When a Zn atom (bonded to 4 O; 3.90 Å from the defect) at an O vacancy (charge +2; the missing O was bonded to 4 In; nearest metals In at 2.3 Å, In at 2.5 Å, In at 2.7 Å, In at 2.8 Å and Zn at 3.1 Å) in amorphous In-Zn oxide (In:Zn = 1:1) is calculated with r2SCAN (remark: not checked against measurements; a learned potential made the glass; includes a lasting rearrangement of the glass; without the cell's charged background, about 0.2 eV higher per unit of positive charge; with the core hole its sign may differ), the initial-state Zn 1s binding-energy shift (relative to its element's mean in the defect-free film) is -0.15 eV and the initial-state Zn 1s binding-energy shift (relative to the same atom without the defect) is -0.33 eV.

We ran r2SCAN on Ca-doped polar orthorhombic Hf0.75Zr0.25O2 (Pca2₁) with Ca on 3.12% of cation sites and charge-compensating vacancies on 1.56% of O sites (stress-free, one quasi-random Hf23Zr8CaO63 cell, uniform polarization reversal with the polar and spacer layers swapping roles) (remark: the same calculation in r2SCAN+rVV10 missed its lab check; another path to the same state is lower; real films switch at far lower fields) and found that its intrinsic coercive field from the path's steepest slope (forward) is 13.8 MV/cm and its intrinsic coercive field from the path's steepest slope (backward) is 12.5 MV/cm.

When vacancy-mediated gallium diffusion in OsAl (Pm-3m, cubic) (on Al's site, paired with a vacancy of Al) is calculated with r2SCAN (remark: this method missed its lab check; an upper bound), the activation energy of diffusion at a fixed vacancy concentration is 3.87 eV.

We ran r2SCAN+rVV10 on rev-vdW-DF2 geometries on an ordered monolayer of the phosphonic acid C4H11O3P (R-PO(OH)2 → RPO3H* + H*, R = butyl, H* on a surface anion) on bare tetragonal SrTiO3(001), TiO2-ended (4.95 molecules per nm², 3 per cell) (remark: this kind of calculation missed its lab check; such changes were mostly too negative; a proton has passed between the heads, so the equation gives their average form) and found that its change in work function on coating (the step in the vacuum level, with no band bending) is -0.72 eV.

When an ordered monolayer of the carboxylic acid C7H6O2 (R-COOH → RCOO* + H*, R = phenyl, H* on a surface anion) on bare (1-102)-oriented α-Al2O3 substrate (4.11 molecules per nm², 2 per cell) is calculated with optB88-vdW on rev-vdW-DF2 geometries (remark: not checked against measurements), the reaction energy per molecule (from the uncoated surface and the gas, negative if favourable) is -3.55 eV.

We ran r2SCAN+rVV10 on rev-vdW-DF2 geometries on an ordered monolayer of the amine C18H39N (R-NH2 → RNH2*, R = octadecyl) on bare Ta(110) substrate (remark: not checked against measurements; a small difference, which magnifies errors) and found that its reaction energy per added molecule (on going from 3.72 to 4.35 per nm², negative if favourable) is -0.9 eV and its reaction energy per added molecule (on going from 4.35 to 5.21 per nm², negative if favourable) is -2.8 eV.

When a Zn atom (bonded to 4 O; 3.39 Å from the defect) at an O vacancy holding one H (charge -1; as H on metal; the missing O was bonded to 2 In and 2 Zn; nearest metals Zn at 1.9 Å, In at 1.9 Å, Zn at 2.1 Å, In at 2.4 Å and Zn at 2.7 Å) in amorphous InZnO_x (In/Zn = 1/3) is calculated with HSE06 on r2SCAN geometries (remark: such values missed their lab check; a learned potential made the glass; it may ionize in a larger cell; metals trap two of the electrons, and in HSE06 such forms are almost never as stable as charge +1), the quadrupole coupling C_Q of ⁶⁷Zn is 20.8 MHz.

We ran PBEsol ΔSCF on r2SCAN+rVV10 geometries on a C atom (in C6H18ClSb2Si2; bonded to 3 H and Si; one of 6 alike) of the adsorbed product of the step O-SbCl2* + Sb(SiMe3)3 → O-SbCl(Sb(SiMe3)2)* + SiMe3Cl (earlier: SbCl3 binds at O-H and loses Cl as HCl) on α-cristobalite SiO2(101) with 4.9 single silanols per nm² (coverage 0.61 per nm²) (remark: not checked against measurements; the product may have lower forms; less sure, as electrons probably drifted into a level that the hole pulls down) and found that its core-level C 1s binding-energy shift (relative to C bonded to 3 H and Si in gaseous Sb(SiMe3)3) is 0.00 eV.

When a surface Hf atom (bonded to 6 O, and to O of the adsorbate; 1.8 Å below the adsorbate-free surface's top heavy atom; one of 2 alike) beside the adsorbed product of the step O-Hf(OtBu)3* + H2O → O-Hf(OH)(OtBu)2* + tBuOH (earlier: Hf(OtBu)4 binds at O-H and loses OtBu as tBuOH) on hydroxylated (-111) surface of monoclinic HfO2 with 2.3 terminal and 2.3 bridging OH groups per nm² (coverage 0.76 per nm²) is calculated with HSE06 ΔSCF on r2SCAN+rVV10 geometries (remark: its lab check passed, but had no case like this; the product may have lower forms; less sure for a transition metal in a compound), the core-level Hf 4f7/2 binding-energy shift (relative to the substrate's own line) is 0.19 eV.

We ran r2SCAN on Ar at a vacancy trap on the Si sublattice of TiSi (Pnma, orthorhombic) (Ar next to 5 Ti and 2 Si, including the vacancy's formation, Ar taken from Ar gas, removed Si referred to the pure element) (remark: not checked against measurements) and found that its solution energy (without zero-point energy) is 7.24 eV and its solution energy (with zero-point energy) is 7.28 eV.

When N on O's site next to Y on Ti's site in anatase TiO2 (I41/amd) (charge -1, spin 1/2, about C2v symmetry, nucleus: O with 3 Ti at 1.84 to 2.01 Å, 3.91 Å from the atom with the most spin, mean of 2 alike) is calculated with PBEsol on HSE06 geometries (remark: this charge is never the stable one), the isotropic ¹⁷O hyperfine coupling a is 1.91 MHz, the axial ¹⁷O hyperfine coupling b (A∥ = a + 2b) is 0.15 MHz, the quadrupole coupling eQVzz/h of ¹⁷O is -0.39 MHz and the net spin on the atom (in its Voronoi cell) is -0.001 electrons.

When the ligand transfer F* + Al(NMe2)3 → NMe2* + AlF(NMe2)2, which hands NMe2 to a top Li atom (originally bonded to 5 F) on LiF (100) surface (1.18 nm² cell) is calculated with HSE06-D3(BJ)//r2SCAN+rVV10 (remark: not checked against measurements), the adsorption energy before reaction (negative if bound) is -1.79 eV and the reaction energy (from the separated reactants to the separated products, in the surface's lowest form found) is 1.68 eV.

We ran RPBE//rev-vdW-DF2 on Al(N(CH3)2)2Cl adsorbed on Al/Cu-terminated θ-CuAl2(101) (remark: the same calculation in rev-vdW-DF2 missed its lab check) and found that its adsorption energy (negative if bound) is -0.90 eV and its formation energy (against Al(s), CH4(g), NH3(g), HCl(g) and H2(g)) is 2.29 eV.

When a vanadium atom occupying a silicon lattice site paired with a scandium atom occupying a silicon lattice site in 4H-SiC (4H polytype, charge +1, spin 1/2, on the quasi-cubic site of Si and the quasi-cubic site of Si, about C1 symmetry, nucleus: Si with 4 C at 1.86 to 1.88 Å, 1.86 Å from the atom with the most spin, mean of 2 alike) is calculated with r2SCAN on HSE06 geometries (remark: the isotropic part lacks core polarization), the isotropic ²⁹Si hyperfine coupling a is 25.4 MHz and the axial ²⁹Si hyperfine coupling b (A∥ = a + 2b) is -0.64 MHz.

We ran r2SCAN on polar orthorhombic (Pca21) ZrO2 with Nd on 6.25% of the cation sites and compensating vacancies on 1.56% of the O sites ((001) film at +2% biaxial strain, one quasi-random Zr30Nd2O63 cell, uniform polarization reversal with oxygen crossing the cation planes, through Pbcm) (remark: not checked against measurements) and found that its switching barrier is 152.8 meV per formula unit, its energy of the reversed state relative to the start, with the dopants left in place is 5.5 meV per formula unit and its spontaneous polarization (half the charge switched along c) is 71.8 μC/cm².

When a vacancy of Ca next to interstitial F in CaF2 (Fm-3m) (in its lowest form at each charge) is calculated with DD-r2SCAN (remark: not checked against measurements), the transition level above valence band (0/-1) is 3.49 eV, the pressure coefficient of the transition level's height above the valence band (0/-1) is 21 meV/GPa and the pressure coefficient of the transition level's depth below the conduction band (0/-1) is 50 meV/GPa.

When the reaction Al(N(CH3)2)F2* → AlF2* + N(CH3)2* on Al/Ru-terminated RuAl(110) is calculated with r2SCAN+rVV10//rev-vdW-DF2 (remark: the same calculation in rev-vdW-DF2 missed its lab check; the slab's lower magnetic state isn't used; the top lies below the separated reactants or products), the activation barrier from the adsorbed reactant is 0.46 eV and the energy of the transition state relative to the gas-phase reactant is -2.15 eV.

When the reactant adduct in the vapor-phase ligand-exchange step Ti(CH3)Cl3 + Al(C2H5)3 → Ti(C2H5)Cl3 + Al(C2H5)2(CH3) (singlet) is calculated with ωB97X-D3(BJ), the Al-C distance (bond that the reaction forms) is 3.93 Å and the Al-C Mayer bond order (bond that the reaction forms) is 0.00.

When the reaction O-H* + SiH3(NiPr2) → O-SiH3* + HNiPr2 (first ligand exchange) on hydroxylated monoclinic-phase ZrO2(-111) slab with 2.3 on-top OH, 2.3 bridging OH and 2.3 H2O per nm² (1.33 nm² cell) is calculated with r2SCAN+rVV10 (remark: other bonds change too), the zero-point correction to the activation barrier (from the adsorbed state) is -0.09 eV, the zero-point correction to the transition-state energy (relative to the separated reactants) is -0.04 eV, the zero-point correction to the adsorption energy before reaction is 0.06 eV and the zero-point correction to the reaction energy (from the separated reactants to the separated products) is 0.05 eV.

We ran r2SCAN on a native oxygen interstitial (O(i)) in ordered Hf0.5Zr0.5O2 (Pc, monoclinic) (net spin 0 μB at charge +2 and 1 μB at charge +1, in a metastable form at charge +2) (remark: one charge is never the lowest (negative U); one vibration describes it poorly; one charge would lose its carrier to a band; the host also self-traps holes; such barriers missed their lab check, and real ones can be far lower) and found that its classical capture barrier from the configuration-coordinate curves (hole capture at charge +1) is 0.70 eV.

We ran optB88-vdW//rev-vdW-DF2 on atomic N adsorbed on Rh(111) precovered with 9.9 CO per nm² (1.01 nm² cell) (remark: the same calculation in rev-vdW-DF2 missed its lab check on clean surfaces) and found that its formation energy (against NH3(g) and H2(g)) is 1.01 eV and its change in adsorption energy from the clean surface (positive if weaker) is 0.65 eV.

We ran DD-r2SCAN on a substitutional sulfur atom paired with a substitutional boron atom (S(Si)–B(Si)) in Si (net spin 0 μB at charge +1 and 1 μB at charge 0) (remark: such values missed their lab check) and found that its vertical emission energy if radiative (electron capture at charge +1) is 0.34 eV, its vertical photoionization energy (electron release from charge 0) is 0.43 eV, its vertical emission energy if radiative (hole capture at charge 0) is 0.72 eV and its vertical photoionization energy (hole release from charge +1) is 0.81 eV.

We ran r2SCAN on a Ga atom (bonded to 4 O at 1.86 to 1.89 Å) in amorphous GaZnO_x (Ga/Zn = 1/2) (defect-free, quenched sample 3) (remark: such values missed their lab check; a learned potential made the glass) and found that its quadrupole coupling C_Q of ⁷¹Ga is -3.9 MHz and its field-gradient asymmetry η is 0.16.

When interstitial oxygen just below the Co/Si-terminated (110) surface of CoSi2 (1.2 O atoms/nm², most stable site 2.15 to 4.3 Å deep) is calculated with rev-vdW-DF2, the vibrational frequency of O in the fixed host (lowest of three modes) is 216 cm⁻¹, the vibrational frequency of O in the fixed host (middle of three modes) is 672 cm⁻¹ and the vibrational frequency of O in the fixed host (highest of three modes) is 715 cm⁻¹.